Calculated properties

We ran r2SCAN+rVV10 on a surface Si atom (bonded to 3 N, and to O of the adsorbate; 0.2 Å below the adsorbate-free surface's top heavy atom) beside reacted EtOH (split into C2H5O (on Si) and H (on N)) on pristine (0001) facet of β-phase Si3N4 (θ = 0.67 nm⁻²) (remark: the surface is metastable, as it has a lower form; other products may be lower) and found that its d_min(Si–N) is 1.71 angstrom, its largest bond length d(Si–N) is 1.80 angstrom and its Si–O bond length to the adsorbate is 1.60 angstrom.